Crystal, Symmetry, System, Functional, Remark, Smallest-magnitude principal value of the ¹⁷O hyperfine tensor [MHz], Intermediate-magnitude principal value of the ¹⁷O hyperfine tensor [MHz], ¹⁷O principal hyperfine coupling constant (largest in magnitude) [MHz], Core correction A1c to the ¹⁷O Fermi-contact hyperfine coupling [MHz]
m-HfO2, -, "Hf-site Fe (Fe_{Hf}), charge -2, spin 2, about C1 symmetry, nucleus: O with 3 Hf at 2.09 to 2.15 Å, 2.45 Å from the atom with the most spin", HSE06, -, -3.42, -3.75, -7.66, 0.64
alpha-quartz SiO2, -, "O-Ge pair (O_{i}–Ge_{Si}), charge +2, spin 1, about C1 symmetry, nucleus: O with 2 Si at 1.62 Å, 2.93 Å from the atom with the most spin", HSE06, -, -0.68, -0.73, -3.17, 0.43
InGaZnO4, P2/m, "O-site Se (Se_{O}), Ga and Zn ordered in rows, charge +3, spin 1/2, on the O site with 1 Ga and 3 In at a mean 2.15 Å, about C1 symmetry, nucleus: O with 1 Zn at 2.00 Å, 2 In at 2.18 to 2.19 Å and 1 Se at 2.28 Å, 2.28 Å from the atom with the most spin", HSE06, this charge is never the stable one, -59.2, -60.1, -216, 45.0
α-Al2O3, R-3c, "Si on Al's site next to a vacancy of O, charge 0, spin 1/2, about C1 symmetry, nucleus: O with 1 Si at 1.78 Å and 3 Al at 1.86 to 2.03 Å, 1.78 Å from the atom with the most spin", HSE06, this charge is never the stable one, -33.7, -33.9, -46.8, 2.64